{"compound": "half-monolayer (2×1) phase of O in triply coordinated sites on Mo(110)", "system": "Cl atom (in Cl3Ti; bonded to Ti) of the adsorbed product of the step TiCl4 → TiCl3* + Cl*, coverage 0.89 per nm²", "method": "r2SCAN+rVV10", "remark": "the product may have lower forms", "Cl–Ti bond length [angstrom]": 2.21, "perpendicular height above the outermost heavy atom of the adsorbate-free substrate [angstrom]": 3.3}